First-principles data

DFT (r2SCAN) run on Mg3PN (P2_1/m, #11) finished: ΔH_f = -0.8 eV per atom